DFT results

vulcanite CuTe [Pmmn, no. 59], nanosheet, 1-layer by r²SCAN+D3(BJ) → D(E) averaged from about 0.2 eV below to about 0.2 eV above EF 0.332 states/eV per atom
Ag2PdO2(010) surface [Immm, no. 71], 4.6 Å thick film by MACE-MPA-0 (machine-learned potential) → surface formation energy 0.6 J m⁻²
β-AuSe [C2/m], (010) surface, 5.6 Å film by DFT (PBE) → D(E) averaged from about 0.2 eV below to about 0.2 eV above EF 0.445 states/eV per atom
Bi3Te2Se [P3m1, no. 156], Br_Se center (site 1 of 2), 1/6 substitution by HSE06 hybrid DFT → calculated widest DOS gap near the Fermi level EF 0.422 eV, calculated E_LUMO − E_HOMO 0.000 eV
Ga3AlN4 [P3m1, no. 156], S_N center (site 3 of 4), 1/16 substitution by DFT (PBE) → unit cell dimension a 3.243 Å, c-axis length 10.57 Å, mean distance between the dopant and its 4 nearest neighbours 2.287 Å, ΔV_atom/V_atom 4.710 %
Hf4CN3 [Pm-3m, no. 221] by AM05 → D(E) averaged from about 0.4 eV below to about 0.4 eV above EF 0.279 states/eV per atom
MoSTe [Cm], sheet, 1 layer by PBE0@PBE (remark: doubtful) → E_vac − E_CBM 2.9 eV
Nb3MoCN2 [I4mm], neutral Nb vacancy (5-fold site), 35-atom cell by LAK → D(E) averaged from about 0.4 eV below to about 0.4 eV above EF 0.486 states/eV per atom